Crystal; Space group; System; Functional; γ_surf [J m-2]
CoAsTe; P213; (001) surface, 5.9 Å film; r²SCAN; 0.78
CoPTe(001) surface; No. 198; 8.6 Å film; PET-OMat-S (machine-learned potential); 0.73